DFT results

At the DFT-r2SCAN level, the (010) surface of NaAlSe2 (C2/c) (4.4 Å film) shows a surface energy of 0.2 J/m2.

According to DFT-HSE06, tetragonal Cr1 Ga3 Ti4(1 0 0) surface (I4/mmm, no. 139) (10.7 Å thick film) (remark: doubtful: it includes the strain energy of another functional's geometry) has a surface energy of 2.0 J/m2.

According to DFT-HSE06, the (11-20) surface of TiNb3C3 (R3m) (4.6 Å film) (remark: doubtful: it includes the strain energy of another functional's geometry) has a surface energy of 3.3 J/m2.

According to DFT-r2SCAN, the (10-10) surface of Ru2Ir2CuAl3 (R-3m) (4.9 Å film) has a surface energy of 2.7 J/m2.

According to DFT-PBEsol, monoclinic Al2 Mg2 Zn3(1 1 0) surface (C2/m, no. 12) (11.1 Å thick film) has a surface energy of 1.0 J/m2.

According to DFT-PBEsol, rhombohedral Ba4 Br1 H1 N2(11-20) surface (R-3m, no. 166) (6.0 Å thick film) has a surface energy of 0.6 J/m2.

According to DFT-HSE06, hexagonal Ni2 Sn3(0001) surface (P6_3/mmc, no. 194) (18.5 Å thick film) (remark: doubtful: it includes the strain energy of another functional's geometry) has a surface energy of 1.0 J/m2.

According to DFT-PBEsol, monoclinic Ag4 Au3(1 0 0) surface (C2/m, no. 12) (12.3 Å thick film) has a surface energy of 1.2 J/m2.

According to DFT-PBEsol, tetragonal Ga3 In2 P5(1 0 0) surface (I-4m2, no. 119) (7.9 Å thick film) has a surface energy of 0.8 J/m2.

According to MACE-MPA-0 (machine-learned potential), rhombohedral C3 Hf4(11-20) surface (R-3m, no. 166) (6.5 Å thick film) has a surface energy of 2.6 J/m2.

According to DFT (LDA), the (001) surface of PtSbAs (P21/c) (6.3 Å film) (remark: doubtful: it includes the strain energy of another functional's geometry) has a surface energy of 1.1 J/m2.

According to rMS-RPBEl, trigonal Al1 La2 Pd6(10-10) surface (P-3m1, no. 164) (19.8 Å thick film) (remark: doubtful: it includes the strain energy of another functional's geometry) has a surface energy of 1.2 J/m2.

According to BEEF-vdW, the (11-20) surface of SrCaAu2Zn2 (P-3m1) (11.3 Å film) (remark: doubtful: it includes the strain energy of another functional's geometry) has a surface energy of 0.7 J/m2.

At the DFT-r2SCAN level, monoclinic Mo6 Ta1 Ti2(0 1 0) surface (C2/m, no. 12) (13.2 Å thick film) shows a surface energy of 2.9 J/m2.

At the PET-OMAD-S (machine-learned potential) level, tetragonal Al2 Ta3(1 0 0) surface (P4/mbm, no. 127) (10.4 Å thick film) shows a surface energy of 2.7 J/m2.

According to DFT-r2SCAN, hexagonal Ag1 Sc1 Sn1(10-10) surface (P6_3mc, no. 186) (7.9 Å thick film) has a surface energy of 1.3 J/m2.

According to DFT-HSE06, monoclinic Ca6 Se1 Te5(0 1 0) surface (C2/m, no. 12) (13.2 Å thick film) has a surface energy of 0.6 J/m2.

According to HSEsol, monoclinic Bi1 Mo1 Ti4(1 0 0) surface (C2/m, no. 12) (14.3 Å thick film) (remark: doubtful: it includes the strain energy of another functional's geometry) has a surface energy of 2.5 J/m2.

According to DFT-r2SCAN, orthorhombic Ni5 P1 Pt6(0 0 1) surface (Immm, no. 71) (5.7 Å thick film) has a surface energy of 2.3 J/m2.

At the PET-MAD-S 1.6+D3(BJ) (machine-learned potential) level, the (010) surface of BaAuSbTe3 (P21/m) (4.4 Å film) shows a surface energy of 0.4 J/m2.

According to vdW-DF-cx, rhombohedral Ge2 Ni3(0001) surface (R-3m, no. 166) (18.3 Å thick film) (remark: doubtful: it includes the strain energy of another functional's geometry) has a surface energy of 1.7 J/m2.

According to DFT-PBEsol, tetragonal Mg1 Sn1 Zr2(1 0 0) surface (I4/mmm, no. 139) (4.3 Å thick film) has a surface energy of 1.4 J/m2.

At the DFT-PBEsol level, the (010) surface of CaMn2Bi2 (P21/m) (6.1 Å film) (remark: not the ground state) shows a surface energy of 0.8 J/m2.

According to DFT-HSE06, orthorhombic C1 Ge3 Sn2(1 0 0) surface (Imm2, no. 44) (7.8 Å thick film) (remark: doubtful: it includes the strain energy of another functional's geometry) has a surface energy of 0.6 J/m2.